r2SCAN+rVV10 predicts that ordered GeTe0.75Se0.25 [Pm] has a V/N of 27.2 Å^3/atom.

r²SCAN gives a (3 0 1)-oriented surface of ordered NaGa0.5Al0.5Sn2 [P21] an E_surf of 0.61 J m⁻².

r²SCAN gives the magnesium ruthenium hydride Mg2RuH4 [Cmcm] an enthalpy of formation of -0.40 eV/atom.

r2SCAN, for one domain at 0 K predicts that LiNbWO6 [R3] has a magnitude of the longitudinal piezoelectric coefficient d_33 along c of 9.6 pC/N.